compound  space group  theory  ΔHf [eV per atom]  experiment
ScBe2  #227  r2SCAN  -0.10  -
LiPtBi  F-43m  PBEsol  -0.40  -
lead bismuth oxyiodide  #12  HSE06  -1.07  -
CaNi2Si  #63  r2SCAN  -0.51  -
CaAs  #225  r2SCAN  -0.92  -
Li2B2S5  #63  r2SCAN  -0.82  -
Pt3In4  P4/mmm  r2SCAN  -0.49  -
Cs2Br3Cl3  #26  r2SCAN+rVV10  -1.26  -
AcAl2  #194  r2SCAN  -0.38  -
Li4HgP2  #71  r2SCAN+rVV10  -0.51  -
Zr4C2NH  #166  r2SCAN+rVV10  -1.17  -
Cu2TeSe  #99  r2SCAN+rVV10  -0.11  -
bowieite (dirhodium trisulfide)  -  r2SCAN  -0.63  formation enthalpy -0.5447 eV/atom (298 K)
TiIr5PtSn  #123  r2SCAN  -0.47  -
Sr2SnB6S12  #9  r2SCAN  -0.87  -
TaO2(OH)·H2O  #7  r2SCAN+rVV10  -1.93  -